Calculated properties

Si<sub>2</sub>Cl<sub>6</sub>(ads) → 2 SiCl<sub>3</sub>(ads) on CoSi<sub>2</sub>(110) with Co/Si termination / optB88-vdW//rev-vdW-DF2 (remark: the same calculation in rev-vdW-DF2 missed its lab check; DFT didn't follow the whole path) / activation energy from the adsorbed reactant 0.42 eV / E<sub>a</sub>,app (from the gas-phase reactant) -0.33 eV
elementary step CC(O)CC(CF<sub>3</sub>)O* → CCCC(CF<sub>3</sub>)O* + O* on the Al/Cu-terminated θ-CuAl<sub>2</sub>(101) surface / RPBE//rev-vdW-DF2 (remark: the surface itself rearranges) / activation energy from the adsorbed reactant 0.90 eV
SiHCl<sub>3</sub>* dissociation to SiCl<sub>3</sub>* + H* on the (111) face of Si-terminated NiSi<sub>2</sub> carrying 7.8 CO per nm², surface cell area 1.15 nm² / r²SCAN+rVV10//rev-vdW-DF2 (remark: the same calculation in rev-vdW-DF2 missed its lab check on clean surfaces' barriers; the surface itself rearranges; the layer rearranges into a lower form than its reference; the layer has a lower arrangement that the search missed; counts from the reactant's rearranged layer; the top may be too high, as its layer is in a higher form than the reactant's; the layer is metastable; only an estimate, as no saddle converged) / activation energy from the adsorbed reactant 1.71 eV
reaction Ir(C2H4)2(acac)* → Ir(CH3C(O)CC(CH3)O)(C2H4)2* + H* on Ir(111) precovered with 15.5 Zn per nm², 1.61 nm² cell, acac: acetylacetonate / optB88-vdW//rev-vdW-DF2 (remark: the same calculation in rev-vdW-DF2 missed its lab check on clean surfaces' barriers; the barrier may be far too high, as the path may not begin at the reactant's lowest pose) / activation energy from the adsorbed reactant 1.68 eV / E<sub>a</sub>,app (from the gas-phase reactant) 0.62 eV
reaction cyclo[C(CH2CH3)CH2CH2CHCH]* → EtCpH* + H* on Al/Ru-terminated RuAl(110), EtCpH: 1-ethylcyclopentadiene / rev-vdW-DF2 (remark: this method missed its lab check) / activation energy from the adsorbed reactant 0.21 eV
reaction N2H4* → 2 NH2* on Ru(0001) precovered with 1.9 (MeCp) per nm², surface cell area 1.59 nm² / optB88-vdW//rev-vdW-DF2 (remark: the same calculation in rev-vdW-DF2 missed its lab check on clean surfaces' barriers) / activation energy from the adsorbed reactant 0.30 eV / reverse barrier referenced to the products adsorbed separately 2.17 eV
reaction Hf(N(CH3)2)2CpN* → Hf(N(CH3)2)CpN* + N(CH3)2* on Hf/N-terminated HfN(100) / rev-vdW-DF2 (remark: this method missed its lab check) / activation energy from the adsorbed reactant 0.35 eV
reaction Rh(EtCp)(cod)* → Rh(cyclo[CCH2CH2CHCHCH2CH2CH])(EtCp)* + H* on Rh(211) precovered with 7.9 O per nm², 1.78 nm² cell, cod: 1,5-cyclooctadiene / rev-vdW-DF2 (remark: this method missed its lab check on clean surfaces' barriers; the layer rearranges into a higher form than its reference, and a lower one may exist) / activation energy from the adsorbed reactant 0.90 eV / E<sub>a</sub>,app (from the gas-phase reactant) -0.65 eV
dissociation of adsorbed CH<sub>3</sub>CH(CH<sub>3</sub>)OH into adsorbed CH<sub>3</sub>CH(CH<sub>2</sub>)OH and H on O-precovered Mo(110) (10.7 O atoms per nm²), surface cell area 1.12 nm² / rev-vdW-DF2 (remark: this method missed its lab check on clean surfaces' barriers; the layer has a lower arrangement that the search missed; the barrier may be too high, as the path starts above the reactants' lowest state) / activation energy from the adsorbed reactant 1.42 eV / transition-state destabilization relative to the clean surface, both energies referenced to the gas (positive = less stable) 0.42 eV
H transfer to the surface (SiHCl<sub>3</sub>* → SiCl<sub>3</sub>* + H*) on the Si-terminated (112) slab of tetragonal MoSi<sub>2</sub> with a preadsorbed Mo layer of 19.4 atoms nm⁻², surface cell area 1.24 nm² / RPBE//rev-vdW-DF2 (remark: an adsorbed state may be short-lived; it may split as it lands; the path may rise further; only an estimate, as no saddle converged; further bonds break past the saddle) / activation energy from the adsorbed reactant 0.51 eV
C2(ads) → 2 C(ads) on Mo<sub>5</sub>Si<sub>3</sub>(110) (Si termination) / RPBE//rev-vdW-DF2 / activation energy from the adsorbed reactant 1.79 eV
AlH(CH<sub>3</sub>)<sub>2</sub>* → Al(CH<sub>3</sub>)<sub>2</sub>* + H* step on Al/Ni-terminated NiAl(110) carrying 2.4 preadsorbed acetylacetonate (acac) ligands per nm², 1.64 nm² cell, acac: acetylacetonate / r²SCAN+rVV10//rev-vdW-DF2 (remark: the same calculation in rev-vdW-DF2 missed its lab check on clean surfaces' barriers; an adsorbed state may be short-lived) / activation energy from the adsorbed reactant 0.02 eV
the reaction PH3* → PH2* + H* on Al/Cu-terminated η2-CuAl(001) (axes b < c < a) / optB88-vdW//rev-vdW-DF2 (remark: the same calculation in rev-vdW-DF2 missed its lab check) / activation energy from the adsorbed reactant 0.49 eV / E<sub>a</sub>,app (from the gas-phase reactant) -0.22 eV
reaction Ti(CH3CH(CH3)O)4* → Ti(CH3CH(CH3)O)3(CH3C(CH3)O)* + H* on Si-terminated C54-TiSi2(111) precovered with 2.8 CH3CH(CH3)O per nm², surface cell area 1.82 nm² / rev-vdW-DF2 (remark: this method missed its lab check on clean surfaces' barriers; the surface itself rearranges; the search may have missed a lower arrangement of the layer) / activation energy from the adsorbed reactant 1.72 eV / E<sub>a</sub>,app (from the gas-phase reactant) 0.74 eV
reaction Si3H8* → SiH3SiH2SiH2* + H* on Si-terminated PtSi(011) (axes b < a < c) precovered with 4.4 PF3 per nm², surface cell area 1.58 nm² / r²SCAN+rVV10//rev-vdW-DF2 (remark: the same calculation in rev-vdW-DF2 missed its lab check on clean surfaces' barriers; the layer has a lower arrangement that the search missed; the search may have missed a lower arrangement of the layer; the saddle is mainly another motion than the bond's breaking) / activation energy from the adsorbed reactant 0.37 eV / E<sub>a</sub>,app (from the gas-phase reactant) -0.10 eV